Simulation summary

According to r2SCAN, orthorhombic Mg2CuGa in Cmcm, no. 63 has a PDOS(EF) of copper 3d orbitals per eV per atom of Cu of 0.078, a PDOS(EF) of gallium 4s orbitals per eV per atom of Ga of 0.074 and a PDOS(EF) of gallium 4p orbitals per eV per atom of Ga of 0.54.
According to r2SCAN, B19 WIr in Pmma has a PDOS(EF) of tungsten 5d orbitals per eV per atom of W of 0.64 and a PDOS(EF) of iridium 5d orbitals per eV per atom of Ir of 0.38.